DFT results

With r2SCAN+rVV10, we obtain for a (10-10)-oriented surface of Y$_{3}$Pd$_{2}$Zn (P-3m1, No. 164) (thickness t = 4.3 Å) a surface energy of 1.36 J/m².
Calculations on the (110) surface of Nb3Au (P4/mmm) (4.8 Å film) with optB88-vdW (remark: doubtful: it includes the strain energy of another functional's geometry) yield a surface energy of 2.09 J/m².
Calculations on a (10-10)-oriented surface of YCuZn (P-62m, No. 189) (thickness t = 12.2 Å) with vdW-DF2 (remark: doubtful: it includes the strain energy of another functional's geometry) yield a surface energy of 1.15 J/m².
Calculations on the (11-20) surface of RbGdO2 (R-3m) (7.0 Å film) with LDA (remark: doubtful: it includes the strain energy of another functional's geometry) yield a surface energy of 1.02 J/m².
With r2SCAN, we obtain for a (101)-oriented surface of triuranium silicide (U$_{3}$Si) (I4/mcm, No. 140) (thickness t = 9.7 Å) a surface energy of 1.75 J/m².
With HSE06, we obtain for a (010)-oriented surface of Ca$_{2}$CdSb$_{2}$ (Pnma, No. 62) (thickness t = 4.6 Å) (remark: doubtful: it includes the strain energy of another functional's geometry) a surface energy of 0.69 J/m².
With PBEsol, we obtain for the (11-20) surface of Ga4AlP3As2 (R3m) (5.9 Å film) a surface energy of 0.86 J/m².
With HSEsol, we obtain for a (110)-oriented surface of MoPt$_{5}$Cu$_{4}$ (P4/mmm, No. 123) (thickness t = 7.8 Å) (remark: doubtful: it includes the strain energy of another functional's geometry) a surface energy of 2.28 J/m².
Calculations on a (110)-oriented surface of Ta$_{3}$TiVC$_{5}$ (I4mm, No. 107) (thickness t = 4.4 Å) with PBEsol yield a surface energy of 1.96 J/m².
Calculations on the (100) surface of Al3PAsSb (C2221) (8.7 Å film) with PBEsol yield a surface energy of 1.09 J/m².
With r2SCAN+rVV10, we obtain for a (010)-oriented surface of Ga$_{2}$V$_{2}$O$_{7}$ (C2/m, No. 12) (thickness t = 12.8 Å) a surface energy of 1.20 J/m².
Calculations on a (110)-oriented surface of AgIn$_{4}$ (I4/mmm, No. 139) (thickness t = 4.6 Å) with WC yield a surface energy of 0.64 J/m².